Relaxed structures from a DFT study of interstitial Mg in InAl3P4 (P-43m)

They can include metastable forms and reference structures, such as a clean host or a free molecule. Learned potentials proposed many of the starting structures, and made any amorphous part.

A periodic cell (Al18In6MgP24, charge +2), relaxed in r2SCAN with forces of up to 0.10 eV/Å left:
49
Lattice="-5.5794 -5.5794 5.5794 -5.5794 5.5794 5.5794 -5.5794 0 -11.1589" pbc="T T T"
P -7.069 -1.487 -9.661
P -7.011 1.427 -7.043
P -9.704 4.125 -7.032
Al -8.359 -2.652 -5.574
In -5.551 0.013 -5.557
Al -8.356 2.679 -5.571
P -9.711 -4.11 -4.11
P -7 -1.431 -4.102
P -9.702 1.429 -4.099
Al -11.192 -2.753 -2.756
Al -5.561 -2.778 -2.773
Al -8.326 0.015 -2.774
Al -2.804 0.005 -2.791
Al -11.106 2.827 -2.809
P -9.643 -1.491 -1.488
P -12.584 1.468 -1.452
P -7.002 -4.099 -1.426
P -4.122 -1.436 -1.448
P -7.017 1.477 -1.446
P -9.695 4.113 -1.417
Al -8.332 -2.781 0.028
Mg -13.939 0.015 0.017
In -10.957 0.003 0.004
In -5.563 0.017 0.011
In -0.174 0.005 0.002
Al -8.327 2.8 0.023
P -9.687 -4.104 1.454
P -12.585 -1.452 1.467
P -7.016 -1.434 1.463
P -9.651 1.492 1.496
P -4.114 1.48 1.464
P -7.025 4.152 1.469
Al -11.101 -2.811 2.834
Al -5.579 -2.778 2.785
Al -8.335 0.006 2.805
Al -2.807 0.015 2.79
Al -5.614 2.771 2.763
Al -13.932 0.013 2.925
P -7.067 -4.088 4.095
P -9.688 -1.429 4.126
P -4.139 -1.432 4.114
P -7.03 1.476 4.14
Al -8.385 -2.778 5.573
In -11.144 -0.003 5.589
In -5.581 0.02 5.57
Al -8.383 2.798 5.567
P -7.016 -1.465 7.009
P -9.711 1.48 7.026
Al -8.357 0.011 8.254

A periodic cell (Al18In6MgP24), relaxed in r2SCAN:
49
Lattice="-5.5794 -5.5794 5.5794 -5.5794 5.5794 5.5794 -5.5794 0 -11.1589" pbc="T T T"
P -7.041 -1.439 -9.651
P -7.048 1.464 -7.008
Al -8.538 -2.659 -5.677
In -5.59 0.03 -5.565
Al -8.372 2.809 -5.547
P -9.693 -4.152 -4.139
P -7.022 -1.494 -4.139
P -12.628 -1.418 -4.095
P -9.722 1.466 -4.096
Al -11.192 -2.854 -2.834
Al -8.339 0.016 -2.829
Al -2.764 0.058 -2.762
Al -5.612 2.81 -2.79
Al -11.209 2.739 -2.742
Al -5.479 -2.665 -2.631
P -9.543 -1.673 -1.626
P -7.007 -4.158 -1.468
P -4.072 -1.327 -1.353
P -12.685 1.452 -1.369
P -7.076 1.473 -1.446
P -9.777 4.023 -1.373
In -10.869 -0.123 -0.297
Al -8.334 -2.862 0.016
In -5.612 0.072 0.05
Al -8.402 2.748 0.06
Mg -12.497 1.315 1.33
P -12.585 -1.373 1.424
P -7.078 -1.421 1.449
P -9.722 -4.117 1.473
P -9.791 1.452 1.513
P -4.14 1.518 1.47
P -7.07 4.146 1.475
Al -5.619 -2.74 2.779
Al -8.408 0.002 2.828
Al -2.806 0.059 2.772
Al -5.613 2.824 2.807
Al -14.085 -0.087 2.93
P -9.712 -1.467 4.139
P -4.226 -1.32 4.064
P -7.095 1.505 4.132
P -4.147 4.11 4.14
P -7.017 -4.082 4.155
Al -8.371 -2.75 5.598
In -11.141 -0.027 5.606
In -5.65 0.072 5.599
Al -8.378 2.835 5.633
In -5.597 5.55 5.575
P -9.726 1.483 7.06
Al -8.422 0.002 8.403

A periodic cell (Al18In6MgP24, charge +1, atomic moments summing to 0.2 μB), relaxed in r2SCAN:
49
Lattice="-5.5794 -5.5794 5.5794 -5.5794 5.5794 5.5794 -5.5794 0 -11.1589" pbc="T T T"
P -7.041 -1.44 -9.657
P -7.042 1.47 -7.01
Al -8.529 -2.656 -5.682
In -5.594 0.03 -5.561
Al -8.386 2.813 -5.562
P -9.694 -4.144 -4.137
P -7.03 -1.486 -4.132
P -12.625 -1.424 -4.104
P -9.721 1.47 -4.106
Al -11.192 -2.828 -2.829
Al -8.343 0.029 -2.824
Al -2.768 0.056 -2.772
Al -11.203 2.759 -2.759
Al -5.477 -2.66 -2.637
P -9.57 -1.609 -1.598
P -7.013 -4.148 -1.465
P -4.067 -1.345 -1.363
P -12.653 1.441 -1.375
P -7.064 1.475 -1.448
P -9.78 4.041 -1.372
In -10.943 -0.177 -0.22
Al -8.339 -2.833 0.018
In -5.605 0.061 0.043
Al -8.388 2.766 0.052
P -7.069 -1.426 1.448
Mg -12.516 1.341 1.35
P -9.721 -4.109 1.467
P -12.611 -1.385 1.451
P -9.784 1.443 1.485
P -4.139 1.507 1.469
P -7.066 4.144 1.473
Al -11.176 -2.765 2.804
Al -5.617 -2.761 2.776
Al -8.403 -0.002 2.821
Al -2.799 0.058 2.775
Al -5.61 2.812 2.804
Al -14.09 -0.091 2.934
P -9.707 -1.462 4.14
P -4.214 -1.341 4.06
P -7.087 1.491 4.127
P -4.148 4.114 4.134
P -7.021 -4.089 4.153
Al -8.372 -2.763 5.598
In -11.139 -0.026 5.605
In -5.638 0.06 5.593
Al -8.371 2.814 5.628
In -5.598 5.552 5.572
P -9.72 1.474 7.059
Al -8.412 -0.004 8.399

A periodic cell (Al18In6MgP24, charge +2), relaxed in r2SCAN with forces of up to 0.18 eV/Å left:
49
Lattice="-5.5794 -5.5794 5.5794 -5.5794 5.5794 5.5794 -5.5794 0 -11.1589" pbc="T T T"
Al -8.376 -0.004 -8.351
P -9.693 -1.441 -6.999
P -7.058 1.461 -7.033
In -5.679 -0.089 -5.652
Al -8.381 -2.806 -5.563
In -11.167 -0.003 -5.563
Al -8.399 2.773 -5.579
In -11.101 5.493 -5.494
P -4.195 1.403 -4.163
P -9.723 -4.118 -4.109
P -7.07 -1.461 -4.104
P -12.614 -1.435 -4.093
P -9.726 1.457 -4.122
Al -11.181 -2.799 -2.783
Al -5.609 -2.789 -2.798
Al -2.811 -0.125 -2.78
Al -13.951 0 -2.758
Al -8.412 -0.001 -2.803
Al -11.18 2.766 -2.782
Al -5.731 2.796 -2.793
P -7.048 -4.141 -1.475
P -9.747 -1.44 -1.47
P -9.719 4.113 -1.467
P -4.155 -1.5 -1.429
P -7.098 1.442 -1.443
P -12.633 1.455 -1.439
Al -8.398 -2.783 -0.112
In -5.536 0.068 -0.067
In -11.19 -0.004 -0.001
Al -8.416 2.79 0
P -12.668 -1.438 1.434
P -7.005 -1.413 1.424
P -9.749 1.467 1.445
P -7.043 4.082 1.448
P -1.481 -1.464 1.482
P -4.154 1.437 1.494
Mg -8.398 -2.799 2.793
Al -5.477 -2.787 2.816
Al -13.984 -0.004 2.789
Al -8.39 0.118 2.8
Al -5.593 2.787 2.815
P -4.132 4.116 4.12
P -7.015 -4.176 4.182
P -9.772 -1.415 4.177
P -7.033 1.467 4.156
Al -8.368 2.786 5.603
Al -8.383 -2.783 5.71
In -11.245 0.067 5.661
P -9.69 1.44 7.043

A periodic cell (Al18In6MgP24, charge +1, atomic moments summing to 0.2 μB), relaxed in r2SCAN:
49
Lattice="-5.5794 -5.5794 5.5794 -5.5794 5.5794 5.5794 -5.5794 0 -11.1589" pbc="T T T"
P -7.032 -1.415 -9.677
Al -8.394 0.092 -8.317
P -9.652 -1.478 -7.053
P -6.991 1.455 -7.01
In -11.146 -5.371 -5.568
In -11.144 -0.144 -5.56
Mg -11.145 2.803 -5.557
Al -8.243 2.799 -5.551
Al -8.344 -2.775 -5.546
In -5.541 0.01 -5.534
P -9.658 -4.079 -4.064
P -12.64 -1.475 -4.064
P -7.015 -1.435 -4.108
P -9.68 1.45 -4.087
Al -11.141 -2.775 -2.752
Al -5.575 -2.767 -2.772
Al -2.801 0.018 -2.788
Al -13.908 0.088 -2.793
Al -8.31 -0.029 -2.725
Al -11.151 2.799 -2.66
P -4.128 -1.425 -1.454
P -7.03 -4.086 -1.438
P -15.261 -1.423 -1.444
P -9.693 -1.437 -1.43
P -12.598 1.454 -1.392
P -7.032 1.493 -1.447
P -9.673 4.152 -1.424
Al -8.36 -2.76 0.022
In -11.112 0.006 0.046
In -5.605 0.006 -0.011
Al -8.357 2.81 0.024
P -4.125 1.451 1.44
P -9.689 -4.088 1.476
P -12.586 -1.421 1.5
P -7.023 -1.436 1.47
P -9.683 1.489 1.486
P -7.043 4.157 1.467
Al -5.574 2.795 2.704
Al -11.137 -2.763 2.813
Al -5.579 -2.774 2.796
Al -13.918 0.017 2.831
Al -8.402 -0.028 2.768
P -7.068 -4.073 4.109
P -7.039 1.45 4.135
P -9.699 -1.434 4.154
Al -8.377 -2.774 5.598
In -11.18 0.012 5.571
Al -8.471 2.797 5.602
P -9.733 1.451 7.056

A periodic cell (Al18In6MgP24), relaxed in r2SCAN with forces of up to 0.11 eV/Å left:
49
Lattice="-5.5794 -5.5794 5.5794 -5.5794 5.5794 5.5794 -5.5794 0 -11.1589" pbc="T T T"
P -7.03 -1.403 -9.676
Al -8.393 0.11 -8.321
P -9.651 -1.478 -7.055
P -6.991 1.453 -7.002
In -11.14 -5.353 -5.564
Al -8.347 -2.782 -5.551
In -11.144 -0.126 -5.567
Mg -11.148 2.8 -5.557
Al -8.26 2.788 -5.556
In -5.536 0.002 -5.533
P -9.651 -4.076 -4.054
P -12.636 -1.471 -4.069
P -7.014 -1.438 -4.107
P -9.675 1.442 -4.08
Al -11.151 -2.785 -2.756
Al -5.568 -2.753 -2.771
Al -2.811 0.015 -2.795
Al -13.906 0.107 -2.795
Al -8.305 -0.038 -2.718
Al -11.156 2.789 -2.674
P -7.025 -4.079 -1.436
P -15.259 -1.413 -1.445
P -9.699 -1.44 -1.433
P -4.117 -1.427 -1.449
P -12.592 1.455 -1.389
P -7.03 1.494 -1.447
P -9.675 4.151 -1.429
Al -8.358 -2.744 0.02
In -5.608 -0.004 -0.017
Al -8.357 2.822 0.022
In -11.111 -0.001 0.052
P -4.135 1.453 1.436
P -9.69 -4.081 1.471
P -12.597 -1.422 1.497
P -7.02 -1.439 1.475
P -9.682 1.49 1.484
P -7.045 4.155 1.474
Al -5.57 2.786 2.718
Al -11.142 -2.751 2.811
Al -5.573 -2.787 2.802
Al -13.909 0.014 2.841
Al -8.411 -0.038 2.761
P -7.073 -4.076 4.106
P -7.053 1.445 4.132
P -9.699 -1.44 4.155
Al -8.372 -2.784 5.606
In -11.184 0.002 5.566
Al -8.456 2.788 5.613
P -9.736 1.449 7.049

A periodic cell (Al18In6MgP24, charge +2), relaxed in r2SCAN with forces of up to 0.15 eV/Å left:
49
Lattice="-5.5794 -5.5794 5.5794 -5.5794 5.5794 5.5794 -5.5794 0 -11.1589" pbc="T T T"
P -6.99 1.385 -6.995
Al -8.351 -2.811 -5.577
In -5.5 -0.105 -5.509
Al -8.365 2.777 -5.467
P -9.67 -4.159 -4.136
P -7.043 -1.484 -4.117
P -9.715 1.419 -4.103
Al -11.035 -2.803 -2.786
Al -8.358 -0.023 -2.79
Al -2.806 -0.024 -2.809
Al -11.155 2.77 -2.782
Al -5.584 2.761 -2.799
P -7.036 -4.142 -1.456
P -4.119 -1.486 -1.483
P -7.042 1.443 -1.47
P -9.693 4.097 -1.477
P -9.674 -1.459 -1.436
P -12.595 1.449 -1.443
In -5.662 -0.106 -0.091
Al -8.361 -2.824 0
In -11.149 -0.021 -0.001
Al -8.382 2.755 -0.015
In -0.069 0.048 0.063
P -9.708 1.439 1.44
P -4.175 1.383 1.399
P -7.067 4.122 1.417
P -9.703 -4.135 1.455
P -12.595 -1.455 1.468
P -7.05 -1.479 1.459
Al -5.592 -2.811 2.765
Al -2.792 -0.14 2.781
Al -13.932 -0.019 2.803
Al -8.393 -0.019 2.759
Al -11.162 2.748 2.781
Al -5.709 2.775 2.768
Mg -2.791 2.764 2.779
P -7.032 -4.161 4.087
P -9.728 -1.458 4.091
P -4.137 -1.518 4.128
P -7.075 1.42 4.118
P -4.175 4.145 4.158
Al -8.38 -2.802 5.45
In -5.513 0.049 5.494
In -11.171 -0.021 5.56
Al -8.393 2.769 5.56
P -6.988 -1.43 6.981
P -9.729 1.45 7.005
P -7.027 4.065 7.01
Al -8.373 0.1 8.36

A periodic cell (Al18In6MgP24), relaxed in r2SCAN with forces of up to 0.13 eV/Å left:
49
Lattice="-5.5794 -5.5794 5.5794 -5.5794 5.5794 5.5794 -5.5794 0 -11.1589" pbc="T T T"
Al -8.323 -0.005 -8.337
P -9.656 -1.441 -6.997
P -6.982 1.409 -6.989
In -11.142 -5.571 -5.571
In -11.109 -0.002 -5.551
Al -8.295 -2.746 -5.549
In -5.513 -0.023 -5.532
Al -8.419 2.697 -5.447
P -9.599 -4.169 -4.155
P -12.576 -1.445 -4.134
P -6.992 -1.421 -4.059
P -12.551 4.144 -4.083
P -9.706 1.4 -4.007
Al -11.023 -2.877 -2.844
Al -2.727 0.048 -2.77
Al -5.515 -2.701 -2.707
Al -8.303 0.006 -2.695
Al -11.109 2.83 -2.721
P -6.973 -4.084 -1.431
P -15.267 -1.435 -1.426
P -9.628 -1.436 -1.38
P -4.053 -1.366 -1.403
P -12.531 1.506 -1.383
P -6.972 1.495 -1.398
P -9.619 4.155 -1.427
In -12.36 -1.21 -1.209
Al -8.304 -2.774 0.044
Al -8.27 2.865 0.043
In -5.524 0.045 0.056
Mg -10.822 0.193 0.357
P -9.646 -4.104 1.48
P -12.542 -1.444 1.523
P -6.997 -1.399 1.495
P -4.067 1.483 1.499
P -6.941 4.199 1.483
P -9.51 1.66 1.638
Al -11.092 -2.783 2.827
Al -5.555 -2.728 2.824
Al -13.865 0.012 2.825
Al -5.536 2.817 2.807
Al -8.282 0.073 2.856
P -6.985 -4.083 4.149
P -9.639 -1.415 4.135
P -6.948 1.499 4.193
Al -8.339 -2.772 5.59
In -11.091 0.043 5.577
Al -8.299 2.861 5.59
P -9.7 1.573 7.004
Al -8.418 0.129 8.3

A periodic cell (Al18In6MgP24), relaxed in r2SCAN with forces of up to 0.11 eV/Å left:
49
Lattice="-5.5794 -5.5794 5.5794 -5.5794 5.5794 5.5794 -5.5794 0 -11.1589" pbc="T T T"
Al -8.313 0.092 -8.362
P -9.666 -1.426 -7.014
P -6.996 1.452 -6.97
Mg -11.12 -2.802 -5.558
In -11.122 0.211 -5.558
In -11.129 5.434 -5.557
Al -8.238 -2.795 -5.542
In -5.524 -0.007 -5.523
Al -8.329 2.786 -5.542
P -9.662 -4.147 -4.08
P -12.588 -1.422 -4.091
P -6.998 -1.426 -4.068
P -9.647 1.496 -4.052
P -12.618 4.097 -4.059
Al -5.55 -2.765 -2.753
Al -2.806 -0.041 -2.805
Al -11.134 -2.794 -2.667
Al -8.324 0.009 -2.733
Al -13.951 0.094 -2.735
Al -11.135 2.787 -2.738
P -15.215 -1.486 -1.462
P -7.014 -4.105 -1.429
P -9.663 -1.431 -1.412
P -4.101 -1.445 -1.422
P -12.561 1.445 -1.41
P -7.006 1.48 -1.426
P -9.681 4.133 -1.415
Al -8.344 -2.769 0.031
In -5.574 -0.004 0.001
Al -8.341 2.815 0.03
In -11.105 -0.002 0.061
P -9.668 -4.107 1.491
P -12.58 -1.444 1.484
P -7.028 -1.428 1.474
P -4.13 1.447 1.482
P -9.676 1.485 1.487
P -7.007 4.136 1.477
Al -5.556 -2.797 2.718
Al -11.134 -2.768 2.817
Al -8.365 0.01 2.798
Al -5.558 2.79 2.807
Al -13.874 -0.044 2.871
P -7.029 -4.136 4.148
P -9.683 -1.432 4.133
P -7.045 1.496 4.123
Al -8.441 -2.794 5.617
In -11.158 -0.01 5.579
Al -8.355 2.791 5.61
P -9.69 1.45 7.032

A periodic cell (Al36In12MgP48), relaxed in r2SCAN:
97
Lattice="5.5794 11.1589 5.5794 5.5794 5.5794 -11.1589 -5.5794 11.1589 -5.5794" pbc="T T T"
P 1.462 15.27 -12.629
P 4.102 18.191 -12.593
Al 2.797 8.372 -11.157
Al 2.799 13.939 -11.172
In -0.004 16.747 -11.249
Al 2.79 19.545 -11.158
In 5.576 22.313 -11.16
In 5.572 11.17 -11.149
P 1.485 12.547 -9.761
P 4.195 15.257 -9.77
P 4.128 9.708 -9.698
P 7.022 12.61 -9.678
P -1.459 15.32 -9.661
P 1.425 18.201 -9.663
P 4.113 20.862 -9.694
P 7.031 23.772 -9.704
Al 2.937 16.718 -8.451
Al 5.596 8.379 -8.381
Al 8.355 11.153 -8.363
Al 0.021 13.804 -8.438
Al 8.361 16.74 -8.371
Al 5.589 19.52 -8.388
Al 2.782 22.328 -8.373
Al 5.573 25.103 -8.382
Al 2.815 11.159 -8.347
Al 5.574 13.936 -8.348
Mg 0.019 16.73 -8.089
P 1.605 15.145 -7.245
P 4.107 7.06 -7.059
P 1.449 9.706 -7.051
P 7.049 20.842 -7.061
P 7.022 9.706 -7.014
P -1.458 12.598 -7.04
P 4.088 12.656 -6.999
P 7.034 15.285 -7.038
P 4.137 18.194 -7.044
P 1.447 20.891 -7.037
P 4.123 23.786 -7.03
Al -2.796 8.373 -5.578
Al 2.779 8.386 -5.589
In 0.004 11.14 -5.573
In 5.579 11.199 -5.595
Al 8.372 13.948 -5.588
Al -2.809 13.95 -5.594
In 5.601 16.738 -5.575
In 11.152 16.739 -5.583
Al 2.779 19.538 -5.598
In 5.58 22.279 -5.62
Al 2.756 13.98 -5.435
In 0.725 16.003 -4.902
P 1.42 7.063 -4.157
P 4.111 9.744 -4.166
P -1.471 9.711 -4.119
P -4.13 12.609 -4.133
P 1.428 12.567 -4.08
P 7.046 12.624 -4.125
P -1.561 15.263 -4.116
P 4.181 15.305 -4.086
P 9.699 15.281 -4.13
P 7.041 18.206 -4.12
P 1.47 18.291 -4.121
P 4.125 20.86 -4.145
Al -0.011 8.383 -2.792
Al 5.494 8.479 -2.754
Al 2.781 11.136 -2.782
Al -2.792 11.171 -2.791
Al -0.03 13.965 -2.804
Al 5.612 13.952 -2.776
Al 8.368 16.736 -2.802
Al 2.771 16.754 -2.814
Al -0.01 19.54 -2.796
Al 5.569 19.527 -2.794
Al 2.788 22.293 -2.793
Al 2.684 5.675 -2.746
P 1.432 4.133 -1.461
P -1.457 7.034 -1.472
P 4.118 12.623 -1.471
P 1.445 15.29 -1.458
P -1.459 18.194 -1.462
P 4.111 18.21 -1.459
P 1.445 20.863 -1.451
P 4.114 7.051 -1.39
P 1.472 9.676 -1.449
P 7.055 15.297 -1.435
In 0.042 11.171 -0.038
In 5.574 11.188 0.004
Al 8.358 13.943 0.003
Al 2.781 13.96 -0.014
In 5.555 16.749 -0.019
Al 2.779 8.372 0.055
P 1.468 12.617 1.446
P 4.122 15.284 1.442
P 4.125 9.728 1.458
P 7.046 12.627 1.473
Al 5.565 13.957 2.785
Al 2.792 16.734 2.777
P 4.116 12.62 4.117

A periodic cell (Al36In12MgP48), relaxed in r2SCAN:
97
Lattice="5.5794 11.1589 5.5794 5.5794 5.5794 -11.1589 -5.5794 11.1589 -5.5794" pbc="T T T"
P 1.386 18.135 -15.189
Al 2.791 16.712 -13.91
Al 2.784 22.304 -13.931
P 1.453 15.263 -12.6
P 4.118 18.185 -12.605
P 4.111 23.78 -12.613
Al 2.825 13.955 -11.172
In 0.004 16.745 -11.172
Al 2.787 19.519 -11.152
In 5.571 22.318 -11.165
In 5.557 11.165 -11.144
P 1.539 12.557 -9.762
P -1.461 15.272 -9.753
P 4.128 9.685 -9.695
P 7.035 12.606 -9.69
P 4.133 15.283 -9.701
P 1.458 18.184 -9.693
P 4.126 20.854 -9.707
P 7.03 23.765 -9.696
Al 0.081 13.834 -8.463
Al 0.012 8.374 -8.365
Al 2.817 11.134 -8.357
Al 5.575 13.94 -8.361
Al 2.796 16.727 -8.362
Al 8.356 16.718 -8.365
Al 0.001 19.514 -8.354
Al 5.582 19.52 -8.375
Al 2.785 22.298 -8.373
Al 5.576 25.099 -8.366
Al 5.555 8.375 -8.324
P 4.115 23.761 -7.051
P 4.099 7.031 -7.026
P 1.462 9.712 -7.033
P 7.026 9.702 -7.016
P -1.472 12.558 -7.042
P 4.121 12.608 -7.029
P 1.477 15.291 -7.014
P 7.024 15.273 -7.024
P 4.118 18.203 -7.04
P 9.678 18.182 -7.035
P 7.043 20.849 -7.045
P 1.458 20.855 -7.028
In -1.251 15.501 -6.819
Al -2.796 8.371 -5.559
Al 2.797 8.389 -5.586
In 0.003 11.145 -5.566
In 5.571 11.154 -5.566
Al 2.793 13.942 -5.573
Al 8.356 13.939 -5.569
In 5.566 16.738 -5.58
In 11.115 16.736 -5.557
Al 8.363 19.52 -5.573
Al 2.832 19.566 -5.571
In 5.593 22.316 -5.613
Al -2.895 13.832 -5.488
Mg 0.28 16.943 -5.28
P 1.397 7.101 -4.173
P -1.467 9.712 -4.11
P 4.126 9.693 -4.11
P 1.458 12.611 -4.112
P 7.03 12.609 -4.111
P -1.446 15.289 -4.093
P 4.115 15.289 -4.114
P 9.683 15.269 -4.107
P 7.031 18.186 -4.12
P 4.167 20.89 -4.129
P 1.608 18.362 -3.963
Al 2.682 5.661 -2.886
Al -0.018 8.39 -2.773
Al 2.787 11.144 -2.782
Al -0.005 13.938 -2.776
Al 5.565 13.943 -2.79
Al 8.352 16.727 -2.78
Al 2.778 22.281 -2.793
Al 2.825 16.757 -2.747
Al 0.001 19.566 -2.738
P 1.394 4.111 -1.453
P -1.456 7.031 -1.47
P 4.112 12.611 -1.458
P 1.456 15.289 -1.459
P 7.016 15.272 -1.452
P 4.145 7.044 -1.424
P 1.459 9.692 -1.443
P 4.143 18.218 -1.428
P 1.442 20.89 -1.404
Al 2.795 8.356 0.011
In 0.004 11.153 0.003
In 5.572 11.153 0
Al 2.779 13.944 -0.007
Al 8.357 13.928 -0.022
In 5.566 16.728 -0.005
P 4.118 15.273 1.444
P 4.124 9.698 1.466
P 1.461 12.609 1.459
P 7.033 12.607 1.462
Al 5.547 13.927 2.785
Al 2.79 16.727 2.782

A periodic cell (Al36In12MgP48, charge +2), relaxed in r2SCAN:
97
Lattice="5.5794 11.1589 5.5794 5.5794 5.5794 -11.1589 -5.5794 11.1589 -5.5794" pbc="T T T"
P 1.455 18.199 -15.273
Al 2.792 16.728 -13.806
P 1.434 15.262 -12.582
P 4.132 18.21 -12.592
P 4.111 23.774 -12.612
In 0.006 11.175 -11.18
In 5.576 11.189 -11.15
In 5.562 22.301 -11.166
Al 2.802 13.941 -11.145
In 5.578 16.73 -11.138
In -0.007 16.751 -11.139
Al 2.777 19.527 -11.138
P 4.127 9.703 -9.721
P 1.461 12.607 -9.7
P -1.457 15.274 -9.703
P 4.121 15.276 -9.697
P 1.457 18.186 -9.691
P 7.03 18.196 -9.702
P 4.119 20.858 -9.703
P 7.022 23.743 -9.685
Al 2.808 11.158 -8.379
Al 8.356 11.163 -8.365
Al 5.58 13.946 -8.367
Al 0.047 13.987 -8.4
Al 2.794 16.732 -8.366
Al 8.343 16.725 -8.383
Al 0.003 19.526 -8.37
Al 5.57 19.522 -8.371
Al 2.784 22.307 -8.374
Al 5.578 25.095 -8.361
Al 5.541 8.406 -8.332
P 1.491 9.665 -7.067
P 9.66 18.226 -7.073
P 4.118 7.026 -7.042
P 7.036 9.696 -7.033
P -1.455 12.622 -7.047
P 4.121 12.612 -7.044
P 1.459 15.283 -7.02
P 7.029 15.281 -7.032
P 4.117 18.193 -7.039
P 1.453 20.859 -7.037
P 7.024 20.859 -7.038
P 4.112 23.774 -7.046
Al 2.808 8.356 -5.569
Mg -2.79 11.159 -5.578
In 0.188 11.164 -5.585
In 5.577 11.162 -5.582
Al 8.341 13.933 -5.583
Al 2.815 13.955 -5.584
Al -2.789 14.091 -5.579
In 5.577 16.745 -5.585
In 10.971 16.747 -5.58
In 0.006 16.767 -5.593
Al 2.781 19.518 -5.597
Al 8.346 19.54 -5.577
P 4.141 20.847 -4.157
P 1.463 7.027 -4.127
P -1.44 9.695 -4.122
P 4.132 9.697 -4.13
P 1.495 12.642 -4.091
P 7.032 12.605 -4.12
P 9.67 15.25 -4.098
P -1.434 15.312 -4.112
P 4.134 15.283 -4.129
P 1.462 18.2 -4.115
P 7.039 18.194 -4.121
Al 2.787 22.309 -2.929
Al 2.804 5.583 -2.79
Al 0.05 8.332 -2.751
Al 2.814 11.144 -2.781
Al 5.578 13.942 -2.796
Al 0 13.953 -2.781
Al 2.781 16.712 -2.802
Al 8.347 16.733 -2.779
Al -0.049 19.489 -2.829
Al 5.577 19.516 -2.802
P 1.433 4.152 -1.47
P -1.465 7.04 -1.47
P 4.116 7.048 -1.462
P 1.456 9.714 -1.45
P 4.118 12.621 -1.463
P 1.452 15.277 -1.452
P 7.028 15.274 -1.457
P 4.131 18.166 -1.479
P 1.442 20.855 -1.458
Al 2.788 8.368 0.001
In 5.569 11.155 -0.025
Al 2.785 13.938 0
Al 8.374 13.953 -0.015
In 5.586 16.722 0.005
Al 2.789 19.387 0
P 4.122 9.714 1.449
P 7.022 12.628 1.431
P 4.123 15.276 1.449
P 1.462 7.043 1.461
Al 5.578 13.954 2.779
Al 2.795 16.712 2.796

A periodic cell (Al36In12MgP48, charge +1, atomic moments summing to 0.2 μB), relaxed in r2SCAN:
97
Lattice="5.5794 11.1589 5.5794 5.5794 5.5794 -11.1589 -5.5794 11.1589 -5.5794" pbc="T T T"
P 1.491 15.249 -12.648
Al 2.801 13.923 -11.152
In 0.006 16.556 -11.152
Al 2.928 19.518 -11.166
P 4.107 9.714 -9.728
P 1.457 12.613 -9.701
P 7.023 12.621 -9.703
P -1.489 15.249 -9.67
P 4.12 15.284 -9.713
P 1.462 18.197 -9.696
P 4.151 20.874 -9.692
Al 5.589 8.364 -8.509
Al 2.781 11.148 -8.378
Al 0.005 13.924 -8.358
Al 5.584 13.961 -8.375
Al 5.596 19.515 -8.368
Al 2.797 22.306 -8.361
Al 8.368 22.304 -8.369
Al 5.581 25.084 -8.385
Al 2.822 16.696 -8.338
Al -0.01 19.519 -8.231
P 1.431 9.714 -7.051
P 7.053 9.71 -7.056
P 4.088 12.647 -7.069
P 4.119 7.038 -7.039
P -1.461 12.611 -7.042
P 1.447 15.285 -7.04
P 7.034 15.288 -7.034
P 4.115 18.203 -7.043
P 1.465 20.875 -7.009
P 7.033 20.857 -7.035
P 4.121 23.775 -7.036
Al 2.65 8.365 -5.567
Mg 5.581 8.386 -5.577
In -0.015 11.164 -5.572
In 5.58 11.324 -5.578
Al -2.779 13.951 -5.594
Al 2.783 13.962 -5.574
Al 8.378 13.962 -5.586
In 0.002 16.728 -5.561
In 5.577 16.741 -5.582
Al 2.789 19.517 -5.564
Al 8.362 19.517 -5.592
In 5.58 22.31 -5.579
P -4.099 12.6 -4.153
P 1.426 7.021 -4.098
P -1.457 9.702 -4.125
P 4.102 9.71 -4.106
P 1.456 12.622 -4.135
P 7.067 12.647 -4.09
P -1.467 15.283 -4.119
P 4.125 15.289 -4.125
P 9.718 15.287 -4.126
P 1.454 18.191 -4.117
P 7.04 18.196 -4.117
P 4.124 20.857 -4.126
Al 2.777 5.575 -2.779
Al -0.015 8.373 -2.779
Al -2.778 11.155 -2.803
Al 2.752 11.199 -2.757
Al 0.013 13.956 -2.802
Al 5.571 13.962 -2.78
Al 2.79 16.735 -2.791
Al 8.338 16.696 -2.821
Al 0.004 19.527 -2.79
Al 5.566 19.517 -2.796
Al 2.791 22.304 -2.791
P 1.455 4.123 -1.456
P -1.463 7.032 -1.462
P 1.462 9.702 -1.466
P -1.425 12.6 -1.485
P 4.126 12.618 -1.453
P 1.465 15.276 -1.464
P -1.454 18.197 -1.452
P 4.117 18.197 -1.458
P 1.462 20.855 -1.458
P 4.095 7.019 -1.425
P 7.033 15.286 -1.442
In 0.006 5.585 -0.014
Al 2.778 8.376 0.015
In 0.018 11.149 0.002
In 5.564 11.159 0.022
Al 2.789 13.948 0.005
Al 8.352 13.924 0.002
In 0.022 16.738 -0.015
In 5.555 16.735 0.004
Al 2.788 19.523 0.002
P 4.116 9.696 1.465
P 1.463 12.611 1.454
P 7.033 12.605 1.465
P 4.123 15.276 1.462
P 1.464 18.185 1.455
Al 2.822 5.619 2.752
Al 2.79 11.155 2.79
Al 5.581 13.945 2.788
P 4.121 12.618 4.117
In 5.583 11.156 5.554
